r2SCAN run on RhSe2 (Pnma, no. 62) finished: formation enthalpy = -0.52 eV per atom
r2SCAN run on YScB2O6 (R-3, no. 148) finished: formation enthalpy = -3.31 eV per atom
r2SCAN run on Rb2TeCl2F4 (P-1, no. 2) finished: formation enthalpy = -2.27 eV per atom
r2SCAN run on WGe (P4/mmm) finished: formation enthalpy = 0.12 eV per atom
r2SCAN run on ZrCuKS3 (Cmcm, no. 63) finished: formation enthalpy = -1.50 eV per atom
HSE06 run on GeSi7 (P6_3mc, no. 186) finished: formation enthalpy = 0.02 eV per atom
LDA run on Sc2Hf5TiN8 (P4/mmm) finished: formation enthalpy = -2.19 eV per atom
r2SCAN+rVV10 run on Al3InZn2Se8 (C2, no. 5) finished: formation enthalpy = -0.90 eV per atom
r2SCAN+rVV10 run on Al2HgCu2Te5 (C222_1, no. 20) finished: formation enthalpy = -0.34 eV per atom
HSE06 run on SiC (Pbca, no. 61) finished: formation enthalpy = -0.24 eV per atom; vs experiment: SiC (phase not stated): formation enthalpy = -65.3 kJ/mol (298 K)
r2SCAN run on W2NaN3 (P6_3/mmc, no. 194) finished: formation enthalpy = -0.66 eV per atom
r2SCAN+rVV10 run on SrCa2F6 (P-6) finished: formation enthalpy = -4.25 eV per atom
r2SCAN+rVV10 run on Li5In2SbTe2S6 (P2) finished: formation enthalpy = -0.93 eV per atom
r2SCAN run on PbTl15Au31NiSb4P28 (Pm, no. 6) finished: formation enthalpy = -0.17 eV per atom
r2SCAN+rVV10 run on Zn21K2Se22 (Pm, no. 6) finished: formation enthalpy = -0.85 eV per atom
r2SCAN+rVV10 run on RbSiF5 (P-3m1) finished: formation enthalpy = -3.43 eV per atom